Simulation summary

| crystal | space group | system | method | remark | E_f [eV] |
|---|---|---|---|---|---|
| hexagonal KZnAs | P6₃/mmc | neutral antisite arsenic on the zinc sublattice, 24-atom supercell, elemental reference states | PBE+D3 | doubtful: it includes the strain energy of another functional's geometry | 1.36 |
| monoclinic GeSi₂N₄ | Pm | neutral germanium-site vacancy (site 2 of 2), 28-atom supercell, elemental reference states | SevenNet-l3i5 (machine-learned potential) | - | 8.56 |
| cubic PdCd₃ | Pm-3m | neutral cadmium interstitial, 32-atom supercell, Pd-rich conditions | PET-OMat-S (machine-learned potential) | - | 2.51 |
| tetragonal CsOs₂O₆ | I4₁/amd | neutral osmium-site vacancy, 36-atom supercell, elemental reference states | SCAN | doubtful: it includes the strain energy of another functional's geometry | 3.67 |
| tantalum diselenide | - | neutral tantalum-site vacancy in a sheet, 36-atom supercell, Se-rich conditions | r²SCAN | doubtful | -0.04 |
| tetragonal RuNiAgAl₂ | I4mm | neutral antisite nickel on the ruthenium sublattice, 25-atom supercell, elemental reference states | PET-OMat-S (machine-learned potential) | - | -0.34 |
| cubic Be₄TeO₇ | F-43m | neutral oxygen-site vacancy (4-fold site), 48-atom supercell, elemental reference states | SevenNet-0 (machine-learned potential) | - | 6.08 |
| trigonal MgHgSeTe | P3m1 | neutral oxygen in an interstitial position, 36-atom supercell, elemental reference states | SevenNet-0 (machine-learned potential) | - | -1.26 |
| orthorhombic titanium monosilicide | Cmmm | neutral nitrogen in an interstitial position, 32-atom supercell, Si-rich conditions | GGA-PBEsol | - | -0.40 |
| monoclinic Ti₂GeSi₃ | C2 | neutral antisite silicon on the titanium sublattice (next to 3 Ge and 7 Si), 36-atom supercell, elemental reference states | r²SCAN | doubtful: it includes the strain energy of another functional's geometry | 4.74 |
| zinc-blende GaSb | F-43m | neutral Sb vacancy, 32-atom cell, Sb-rich | GGA-PBE | doubtful: it includes the strain energy of another functional's geometry | 2.40 |
| trigonal SnGeSi | P3m1 | neutral antisite germanium on the silicon sublattice (next to 3 Ge and 1 Sn), 24-atom supercell, elemental reference states | r²SCAN | - | -0.22 |
| hexagonal WMo₃Se₈ | P-6m2 | neutral selenium-site vacancy (site 3 of 4), 36-atom supercell, elemental reference states | LDA | doubtful: it includes the strain energy of another functional's geometry | 3.30 |
| tetragonal Al₂AsP | P-4m2 | neutral phosphorus-site vacancy, 32-atom supercell, elemental reference states | GGA-PBE | - | 4.31 |
| cubic TiTaRu₂ | Fm-3m | neutral tantalum-site vacancy, 32-atom supercell, elemental reference states | GGA-PBE | - | 1.12 |
| willemite-II Si3N4 | I-43d | neutral H interstitial, 28-atom cell, N-rich | GGA-PBEsol | - | 2.90 |